DFT results

crystal	space group	method	result
Y2Sc3InN6	Cm	PBE	me* 0.26 m0
ScIrAs	P-62m	LDA	density of states N(E) averaged over approximately EF ± 0.2 eV 0.582 states/eV per atom